Crystal; Space group; System; Functional; Result; measured
CsRbH2Cl4; I422; at 0.5 GPa; GGA-PBEsol; electron effective mass 0.42 electron masses; -
Cu4InMg; F-43m; -; r2SCAN meta-GGA; "lattice constant a 6.989 Å; density 7.651 g/cm³; mean distance to the nearest neighbour 2.609 Å"; a = 7.059 Å (X-ray diffraction)